{"compound": "Fd-3m ZnAl2O4(100) on P4/nmm NdOCl(001)", "method": "r2SCAN+rVV10", "work of separation per unit area [J/m²]": 1.56, "smallest cross-interface atomic separation [Å]": 2.35, "interface dipole potential step ΔV [eV]": 0.76}
{"compound": "Ra(100)/CoAl(110) junction", "method": "r2SCAN+rVV10", "work of separation per unit area [J/m²]": 1.58, "smallest cross-interface atomic separation [Å]": 2.70, "ΔΦ (film relative to the substrate) [eV]": -2.70}
{"compound": "ScAl3N4(010) [wurtzite (11-20)]/HfO2(011) [Pbca] junction", "method": "r2SCAN+rVV10", "work of separation per unit area [J/m²]": 2.10, "smallest cross-interface atomic separation [Å]": 1.81, "interface dipole potential step ΔV [eV]": -0.09}
{"compound": "RuO2(100)/MgAs4(100) junction", "method": "r2SCAN+rVV10", "remark": "this method failed a lab check: work of separation", "work of separation per unit area [J/m²]": 1.32}
{"compound": "MgF2(101)/GeS(100) junction", "method": "r2SCAN+rVV10", "work of separation per unit area [J/m²]": 0.28, "smallest cross-interface atomic separation [Å]": 2.89, "interface dipole potential step ΔV [eV]": 0.08}
{"compound": "Nb2B3(010)/HfSiO4(100) junction", "method": "r2SCAN+rVV10", "remark": "this method failed a lab check: work of separation", "work of separation per unit area [J/m²]": 1.61}
{"compound": "Ta5N6(0001)/Zr(0001) junction", "method": "r2SCAN+rVV10", "work of separation per unit area [J/m²]": 2.70, "smallest cross-interface atomic separation [Å]": 2.25, "ΔΦ (film relative to the substrate) [eV]": -0.40}
{"compound": "Ia-3 Lu2O3(100) on Fm-3m SnTe(100)", "method": "r2SCAN+rVV10", "work of separation per unit area [J/m²]": 1.21, "smallest cross-interface atomic separation [Å]": 2.01, "interface dipole potential step ΔV [eV]": -0.95}
{"compound": "Fe4N(100)/Bi2GeO5(100) junction", "method": "r2SCAN+rVV10", "remark": "this method failed a lab check: work of separation", "work of separation per unit area [J/m²]": 2.52}
{"compound": "Pb(111) on TaN-ended TaN(11−21) (ε-TaN structure)", "method": "r2SCAN+rVV10", "interface separation energy [J/m²]": 1.57, "work of adhesion W_ad (at most 2γ_metal) [J/m²]": 0.93, "θ_c [°]": 0, "interlayer distance at the interface [Å]": 2.36}
{"compound": "Cr(110)/RuSi(110) stack", "method": "r2SCAN+rVV10", "interface separation energy [J/m²]": 4.53, "work of adhesion W_ad (at most 2γ_metal) [J/m²]": 4.53, "θ_c [°]": 64, "interlayer distance at the interface [Å]": 2.10}
{"compound": "I4/mmm Pt2Si(112) on F-43m ScAuSn(110)", "method": "r2SCAN+rVV10", "remark": "this method failed a lab check: work of separation", "work of separation per unit area [J/m²]": 2.65}